Simulation summary

| Crystal | System | Method | Remark | log10 rate constant (cm3 molecule-1 s-1, 100 °C, high-P limit) | log10 rate constant (cm3 molecule-1 s-1, 200 °C, high-P limit) | log10 rate constant (cm3 molecule-1 s-1, 300 °C, high-P limit) | log10 rate constant (cm3 molecule-1 s-1, 400 °C, high-P limit) |
|---|---|---|---|---|---|---|---|
| silylation Pt(acac)2 + SiHCl3 → Pt(SiCl3)(acac) + acacH in the gas phase | Hacac: acetylacetone (enol), acac: acetylacetonate | transition-state theory with Eckart tunneling on PBE0-D3(BJ)//ωB97X-D3(BJ) | not checked against measurements | -28.6 | -25.7 | -23.8 | -22.4 |
| gas-phase oxidative addition of CH3CH2I to Ni(PF3)3 to form Ni(C2H5)I(PF3)3 | - | transition-state theory with Eckart tunneling on PBE0-D3(BJ)//ωB97X-D3(BJ) | the same calculation in ωB97M-V missed its lab check on rates; may be far slower at low pressure; backside and radical paths weren't searched | -22.8 | -21.3 | -20.3 | -19.5 |
| gas-phase ligand exchange between WBr5 and Al(CH3)3 to form W(CH3)Br4 and Al(CH3)2Br | - | transition-state theory with Eckart tunneling on PW6B95-D3(BJ)//ωB97X-D3(BJ) (ωB97X-V for some structures) | not checked against measurements; part of the path wasn't followed, so the barrier may be higher; overstated, as the saddle lies below the reactants; strong spin-orbit coupling is left out | -10.4 | -11.4 | -12.0 | -12.4 |
| homogeneous gas-phase protolytic reaction between ReF6 and HI producing ReF5I and HF | - | transition-state theory with Eckart tunneling on PW6B95-D3(BJ)//ωB97X-D3(BJ) | the same calculation in ωB97M-V missed its lab check on rates; strong spin-orbit coupling is left out | -28.1 | -25.0 | -22.9 | -21.4 |